## LaZn5(10-10) (P6/mmm)/CaTiO3(010) (Pnma) junction
r²SCAN+rVV10 results
remark: this method failed a lab check: work of separation
work of separation: 1.60 J/m²

## P42/mnm TiO2(100) on P63/mmc BaAgP(10-12), fit 2
r²SCAN+rVV10 with HSE06 band edges results
valence offset (film less substrate): -3.18 eV
conduction offset (film less substrate): -0.543 eV

## BaAgP(10-12) (P63/mmc)/GaSb(110) (F-43m) junction
r²SCAN+rVV10 results
work of separation: 1.08 J/m²
shortest distance across: 2.36 Å
interface dipole: -1.36 eV

## Pm-3n V3Ge(110) on F-43m ZnSe(110)
r²SCAN+rVV10 with HSE06 band edges results
remark: this method failed a lab check: a barrier's change between two metals on one substrate
electron barrier: 0.277 eV
hole barrier: 2.06 eV

## interface of Al0.9375Ga0.0625As0.3125P0.6875 with GaP0.8125Sb0.1875 on a (001) AlAs0.25P0.75 substrate
HSE06 + SOC results
electron barrier from the first layer into the second: 0.429 eV
hole barrier from the first layer into the second: -0.893 eV
theoretical first layer's gap: 2.09 eV
theoretical second layer's gap: 1.62 eV

## YH2(111) (Fm-3m)/Ni(111) (Fm-3m) junction
r²SCAN+rVV10 results
work of separation: 2.69 J/m²
shortest distance across: 1.61 Å
contact potential: -2.08 eV

## BaHI(001) (P4/nmm)/Sc2O3(110) (Ia-3) interface, fit 2
r²SCAN+rVV10 with HSE06 band edges results
valence offset (film less substrate): 1.29 eV
conduction offset (film less substrate): -0.901 eV

## interface of InP with Al0.625Ga0.375As on a (001) In0.79Ga0.21P substrate
HSE06 + SOC results
electron barrier from the first layer into the second: 0.487 eV
hole barrier from the first layer into the second: -0.147 eV
theoretical first layer's gap: 1.41 eV
theoretical second layer's gap: 1.75 eV

## PbS(100) (Fm-3m)/InP(100) (F-43m) junction
r²SCAN+rVV10 results
work of separation: 0.795 J/m²
shortest distance across: 2.76 Å
interface dipole: -0.544 eV

## KF(100) (Fm-3m)/RbCl(100) (Fm-3m) interface
r²SCAN+rVV10 with HSE06 band edges results
valence offset (film less substrate): -0.864 eV
conduction offset (film less substrate): 1.24 eV

## GeTe(100) (Fm-3m)/KHoS2(10-14) (R-3m) interface
r²SCAN+rVV10 with HSE06 band edges results
remark: 4f levels left out
valence offset (film less substrate): 2.24 eV
conduction offset (film less substrate): -0.663 eV

## tetragonal CaNi2P2 [I4/mmm]
r2SCAN results
volume: 14.1 Å³ per atom